DFT results

With PBEsol on HSE06 geometries, we obtain for F on O's site next to interstitial H in monoclinic ZrO2 in P21/c (charge +1, spin 1/2, on the O site with 3 Zr at a mean 2.09 Å, about C1 symmetry, nucleus: Zr with 7 O at 2.08 to 2.25 Å, 3.25 Å from the atom with the most spin) (remark: not checked against measurements; this charge is never the stable one) a ⁹¹Zr nuclear quadrupole coupling constant (NQCC) of -15.0 MHz.